Computed values

Within HSE06 (relaxed in HSE06) + transition-state theory with r2SCAN prefactors, V_O defect in amorphous Ga-Zn oxide, Ga/Zn = 1/1 (site-averaged value) (remark: a learned potential made the glass; not checked against measurements) is found to have a log10 rate constant (s⁻¹) at 100 °C for the lowest-barrier vacancy migration step, q = +2 of 2.2.
interstitial H in amorphous In-Sb oxide (In:Sb = 5:1) (mean over sites) was studied in r2SCAN + transition-state theory (remark: a learned potential made the glass; not checked against measurements), where its log10 proton hopping rate [s⁻¹], lowest-Ea jump to a neighboring O, charge +1, 100 °C equals 5.3, its log10 proton hopping rate [s⁻¹], lowest-Ea jump to a neighboring O, charge +1, 250 °C equals 7.4 and its log10 proton hopping rate [s⁻¹], lowest-Ea jump to a neighboring O, charge +1, 400 °C equals 8.6.
V_O in a-In-W-Zn-O (In:W:Zn = 3:1:2) (site-averaged value) was studied in r2SCAN + transition-state theory (remark: a learned potential made the glass; not checked against measurements), where its log10 rate constant (s⁻¹) at 100 °C for the lowest-barrier vacancy migration step, q = +2 equals 5.3, its log10 rate constant (s⁻¹) at 250 °C for the lowest-barrier vacancy migration step, q = +2 equals 7.5 and its log10 rate constant (s⁻¹) at 400 °C for the lowest-barrier vacancy migration step, q = +2 equals 8.8.
hydrogen interstitial (H_i) in amorphous In-W oxide with In:W = 14:1 (site-averaged value) was studied in HSE06 (relaxed in HSE06) + transition-state theory with r2SCAN prefactors (remark: a learned potential made the glass; not checked against measurements), where its log10 proton hopping rate [s⁻¹], lowest-Ea jump to a neighboring O, charge +1, 100 °C equals 5.8, its log10 proton hopping rate [s⁻¹], lowest-Ea jump to a neighboring O, charge +1, 250 °C equals 7.8 and its log10 proton hopping rate [s⁻¹], lowest-Ea jump to a neighboring O, charge +1, 400 °C equals 9.0.
fluorine interstitial (F_i) in amorphous In-Ga oxide with In:Ga = 3:1 (site-averaged value) was studied in HSE06 (relaxed in HSE06) + transition-state theory with r2SCAN prefactors (remark: a learned potential made the glass; not checked against measurements; a lower hop is often missed; one hop doesn't show how mobile it is), where its log₁₀ of the minimum-barrier F site-to-site hop rate (per s), charge -1, at 100 °C equals 0.1, its log₁₀ of the minimum-barrier F site-to-site hop rate (per s), charge -1, at 250 °C equals 3.7 and its log₁₀ of the minimum-barrier F site-to-site hop rate (per s), charge -1, at 400 °C equals 5.7.
Within HSE06 (relaxed in HSE06) + transition-state theory with r2SCAN prefactors, V_O defect in amorphous Sn-Zn oxide, Sn/Zn = 1/1 (site-averaged value) (remark: a learned potential made the glass; not checked against measurements) is found to have a log10 rate constant (s⁻¹) at 100 °C for the lowest-barrier vacancy migration step, q = +2 of 5.8, a log10 rate constant (s⁻¹) at 250 °C for the lowest-barrier vacancy migration step, q = +2 of 7.8 and a log10 rate constant (s⁻¹) at 400 °C for the lowest-barrier vacancy migration step, q = +2 of 9.0.
oxygen interstitial (O_i) in amorphous Ga-Zn oxide with Ga:Zn = 5:1 (site-averaged value) was studied in r2SCAN + transition-state theory (remark: a learned potential made the glass; not checked against measurements; a lower hop is often missed), where its log₁₀(k/s⁻¹) for the lowest-barrier hop of the excess oxide ion, q = -2, 100 °C equals 0.1, its log₁₀(k/s⁻¹) for the lowest-barrier hop of the excess oxide ion, q = -2, 250 °C equals 3.9 and its log₁₀(k/s⁻¹) for the lowest-barrier hop of the excess oxide ion, q = -2, 400 °C equals 6.0.
V_O in a-InGaZnO₄ (cooling rate 3 K/ps) (site-averaged value) was studied in r2SCAN + transition-state theory (remark: a learned potential made the glass; not checked against measurements), where its log10 rate constant (s⁻¹) at 100 °C for the lowest-barrier vacancy migration step, q = +2 equals 3.4, its log10 rate constant (s⁻¹) at 250 °C for the lowest-barrier vacancy migration step, q = +2 equals 6.2 and its log10 rate constant (s⁻¹) at 400 °C for the lowest-barrier vacancy migration step, q = +2 equals 7.7.
interstitial H in amorphous In-Zn oxide (In:Zn = 1:5) (mean over sites) was studied in DD-PBE0 + transition-state theory with r2SCAN prefactors (remark: a learned potential made the glass; not checked against measurements; in r2SCAN it would probably ionise first at some sites; a larger cell would probably lower r2SCAN's barrier at some sites), where its log10 of the jump rate in Hz at 100 °C, lowest-barrier H hop between metal neighbours, charge state -1 equals 0.2.
F on O's site in amorphous In-Ga-Zn oxide (In:Ga:Zn = 3:1:1) (mean over sites) was studied in r2SCAN + transition-state theory (remark: a learned potential made the glass; not checked against measurements; a lower hop is often missed; one hop doesn't show how mobile it is), where its log₁₀ of the minimum-barrier F site-to-site hop rate (per s), charge +1, at 100 °C equals -6.9, its log₁₀ of the minimum-barrier F site-to-site hop rate (per s), charge +1, at 250 °C equals -1.2 and its log₁₀ of the minimum-barrier F site-to-site hop rate (per s), charge +1, at 400 °C equals 1.9.
fluorine interstitial (F_i) in amorphous In-Zn oxide with In:Zn = 2:1 (site-averaged value) was studied in HSE06 + transition-state theory with r2SCAN prefactors (remark: a learned potential made the glass; not checked against measurements; a lower hop is often missed; one hop doesn't show how mobile it is), where its log₁₀ of the minimum-barrier F site-to-site hop rate (per s), charge -1, at 100 °C equals -0.4, its log₁₀ of the minimum-barrier F site-to-site hop rate (per s), charge -1, at 250 °C equals 3.4 and its log₁₀ of the minimum-barrier F site-to-site hop rate (per s), charge -1, at 400 °C equals 5.5.
interstitial H in a non-crystalline In-Ga-Zn mixed oxide (In:Ga:Zn = 2:1:2 by moles of metal) (site-averaged value) was studied in r2SCAN + transition-state theory (remark: a learned potential made the glass; not checked against measurements; in r2SCAN it would probably ionise first at some sites), where its log10 of the jump rate in Hz at 100 °C, lowest-barrier H hop between metal neighbours, charge state -1 equals 2.6 and its log10 of the jump rate in Hz at 250 °C, lowest-barrier H hop between metal neighbours, charge state -1 equals 5.6.
interstitial O in a non-crystalline In-Ga-Zn mixed oxide (In:Ga:Zn = 1:1:4 by moles of metal) (site-averaged value) was studied in HSE06 + transition-state theory with r2SCAN prefactors (remark: a learned potential made the glass; not checked against measurements; it may sooner change its charge at some sites; a lower hop is often missed), where its log₁₀(k/s⁻¹) for the lowest-barrier hop of the excess oxide ion, q = -2, 100 °C equals 3.0, its log₁₀(k/s⁻¹) for the lowest-barrier hop of the excess oxide ion, q = -2, 250 °C equals 5.8 and its log₁₀(k/s⁻¹) for the lowest-barrier hop of the excess oxide ion, q = -2, 400 °C equals 7.3.
a single Cl-for-O substitution in an amorphous oxide with cation composition In:Ga:Zn = 1:3:2 (site-averaged value) was studied in HSE06 + transition-state theory with r2SCAN prefactors (remark: a learned potential made the glass; not checked against measurements; a lower hop is often missed; one hop doesn't show how mobile it is), where its log₁₀ of the minimum-barrier Cl site-to-site hop rate (per s), charge +1, at 100 °C equals -5.9, its log₁₀ of the minimum-barrier Cl site-to-site hop rate (per s), charge +1, at 250 °C equals -0.5 and its log₁₀ of the minimum-barrier Cl site-to-site hop rate (per s), charge +1, at 400 °C equals 2.5.
interstitial O in a non-crystalline In-Ga-Zn mixed oxide (In:Ga:Zn = 1:4:1 by moles of metal) (site-averaged value) was studied in r2SCAN + transition-state theory (remark: a learned potential made the glass; not checked against measurements; it may sooner change its charge at some sites; a lower hop is often missed; leaves out hops that are too fast for the theory, which lowers the mean), where its log₁₀(k/s⁻¹) for the lowest-barrier hop of the excess oxide ion, q = -2, 100 °C equals 1.1, its log₁₀(k/s⁻¹) for the lowest-barrier hop of the excess oxide ion, q = -2, 250 °C equals 4.5 and its log₁₀(k/s⁻¹) for the lowest-barrier hop of the excess oxide ion, q = -2, 400 °C equals 6.3.
Within r2SCAN + transition-state theory, hydrogen interstitial (H_i) in amorphous In-Mg oxide with In:Mg = 5:1 (site-averaged value) (remark: a learned potential made the glass; not checked against measurements; in r2SCAN it would probably ionise first at some sites; leaves out hops that are too fast for the theory, which lowers the mean) is found to have a log10 of the jump rate in Hz at 100 °C, lowest-barrier H hop between metal neighbours, charge state -1 of 2.8, a log10 of the jump rate in Hz at 250 °C, lowest-barrier H hop between metal neighbours, charge state -1 of 5.7 and a log10 of the jump rate in Hz at 400 °C, lowest-barrier H hop between metal neighbours, charge state -1 of 7.3.